DFT results

formula; symmetry; case; theory; remark; isotropic ¹²⁵Te hyperfine coupling a [MHz]; axial ¹²⁵Te hyperfine coupling b (A∥ = a + 2b) [MHz]
diamond cubic Si; Fd-3m; C on Si's site next to Te on Si's site, charge +1, spin 1/2, about C3v symmetry, nucleus: Te with 3 Si at 2.58 Å, part of the defect, 2.97 Å from the atom with the most spin; DD-PBE0 on HSE06 geometries; "sensitive to the k-mesh; rough, as it's sensitive to the k-mesh; the isotropic part lacks core polarization"; -1392; -39.2